{"compound": "rhombohedral CoNi2Al", "space_group": "R-3m, rhombohedral", "system": "lattice parameters set to CoCu2Al values", "method": "PBE", "calculated band gap [eV]": 0.00}
{"compound": "orthorhombic HfSnO4", "space_group": "Pmma, orthorhombic", "method": "PBE0", "calculated band gap [eV]": 5.34}
{"compound": "cubic Cu2O", "space_group": "Pn-3m, cubic", "method": "HSEsol", "calculated band gap [eV]": 1.91, "measured": "band gap = 2.2 eV (direct)"}
{"compound": "orthorhombic ordered Sn0.75Ge0.25O2", "space_group": "Immm, orthorhombic", "system": "biaxially strained by +1% in the (100) plane", "method": "HSE06@PBE", "calculated band gap [eV]": 2.69}
{"compound": "cubic HgSe", "space_group": "F-43m, cubic", "system": "lattice parameters set to HgS values", "method": "B3PW91", "calculated band gap [eV]": 0.45, "measured": "unstrained HgSe (F-43m): band gap = 0.0 eV (zero-gap material)"}
{"compound": "monoclinic SnSi2N4", "space_group": "P2_1/m, monoclinic", "method": "r²SCAN", "calculated band gap [eV]": 2.71}
{"compound": "SnGe7Se8", "space_group": "Cm", "method": "PBE0@PBE", "calculated band gap [eV]": 2.07}
{"compound": "NiRu2Al3", "space_group": "P-3m1", "method": "PBEsol", "calculated band gap [eV]": 0.00}
{"compound": "monoclinic MoReS4", "space_group": "Pm, monoclinic", "system": "under uniaxial strain of -1% in the [100] direction", "method": "PBE+D3(BJ)", "calculated band gap [eV]": 0.00}
{"compound": "ZrO2", "space_group": "Pca21", "system": "-3% biaxial strain in the (001) plane, other dimensions held", "method": "PBEsol", "calculated band gap [eV]": 3.86, "measured": "unstrained ZrO2 (phase not stated): band gap = 5.8 eV"}
{"compound": "tetragonal ordered AlP0.5As0.5", "space_group": "P-4m2, tetragonal", "method": "PBEsol", "calculated band gap [eV]": 1.14}
{"compound": "rhombohedral SrTiO3", "space_group": "R3m, rhombohedral", "system": "biaxially strained by +2.25% in the (11-20) plane", "method": "r²SCANh", "remark": "doubtful: the cells may differ in a second way, such as a distortion that only some of them made, so their differences needn't come from the stated change", "calculated band gap [eV]": 3.47, "measured": "unstrained SrTiO3 (Pm-3m): band gap = 3.2 eV (bulk)"}